## alpha-Al₂O₃ in R-3c, Oᵢ-La_Al, lowest-energy configuration for each charge state
DD-r²SCAN results
remark: not checked against measurements
relaxation volume (charge +1, Fermi level at the valence band top): 26.9 Å³
relaxation volume (charge +1, Fermi level at the conduction band bottom): 34.9 Å³

## monoclinic HfO₂ in P2₁/c, Va_O-Y_Hf, lowest-energy configuration for each charge state
HSE results
remark: not checked against measurements
relaxation volume (charge +1, Fermi level at the valence band top): 4.9 Å³
relaxation volume (charge +1, Fermi level at the conduction band bottom): 5.0 Å³
slope of the formation energy with tensile biaxial strain in the (001) plane (charge +1, Fermi level at the valence band top): -58 meV/%
slope of the formation energy with tensile strain under uniaxial stress along [100] (charge +1, Fermi level at the valence band top): -4 meV/%

## CuAu-I ordered InGaAs2 in P-4m2, S on As's site, an ordered alloy, in its lowest form at each charge
r²SCAN results
remark: not checked against measurements
relaxation volume (charge +1, Fermi level at the valence band top): -1.4 Å³
relaxation volume (charge +1, Fermi level at the conduction band bottom): 14.0 Å³
slope of the formation energy with tensile biaxial strain in the (001) plane (charge +1, Fermi level at the valence band top): -29 meV/%
slope of the formation energy with tensile strain under uniaxial stress along [100] of the tetragonal cell (charge +1, Fermi level at the valence band top, minimum over orientations): -20 meV/%
slope of the formation energy with tensile strain under uniaxial stress along [100] of the tetragonal cell (charge +1, Fermi level at the valence band top, maximum over orientations): -9 meV/%

## 4H-SiC, S_C-B_Si, lowest-energy configuration for each charge state
DD-r²SCAN results
remark: not checked against measurements
relaxation volume (charge +1, Fermi level at the valence band top): 2.4 Å³
relaxation volume (charge +1, Fermi level at the conduction band bottom): 2.9 Å³
slope of the formation energy with tensile biaxial strain in the (001) plane (charge +1, Fermi level at the valence band top): -109 meV/%
slope of the formation energy with tensile strain under uniaxial stress along [100] (charge +1, Fermi level at the valence band top, minimum over orientations): -54 meV/%
slope of the formation energy with tensile strain under uniaxial stress along [100] (charge +1, Fermi level at the valence band top, maximum over orientations): -23 meV/%

## Au-Al compound AuAl₂ in Fm-3m, Bᵢ defect, other low-energy B position, 1 Au + 4 Al coordination, distance to nearest ideal Au site 1.40 Å
r²SCAN results
remark: rough, from a coarse k-mesh
relaxation volume: 11.0 Å³

## tungsten silicide (WSi₂) in I4/mmm, Siᵢ defect, lowest-energy non-dumbbell interstitial found, in an open site
r²SCAN results
relaxation volume (300-site supercell): 18.5 Å³

## HfSiO₄ in I4₁/amd, Hᵢ-La_Hf, lowest-energy configuration for each charge state
HSE results
remark: not checked against measurements
relaxation volume (charge 0): 19.3 Å³
slope of the formation energy with tensile biaxial strain in the (001) plane (charge 0): -408 meV/%
slope of the formation energy with tensile strain under uniaxial stress along [100] (charge 0, minimum over orientations): -230 meV/%
slope of the formation energy with tensile strain under uniaxial stress along [100] (charge 0, maximum over orientations): -158 meV/%

## CaF2 in Fm-3m, vacancy of F next to a vacancy of F, in its lowest form at each charge
r²SCAN results
remark: not checked against measurements
relaxation volume (charge 0): 2.6 Å³
slope of the formation energy with tensile biaxial strain in the (001) plane (charge 0, minimum over orientations): -39 meV/%
slope of the formation energy with tensile biaxial strain in the (001) plane (charge 0, maximum over orientations): -11 meV/%
slope of the formation energy with tensile strain under uniaxial stress along [110] (charge 0, minimum over orientations): -20 meV/%
slope of the formation energy with tensile strain under uniaxial stress along [110] (charge 0, maximum over orientations): -3 meV/%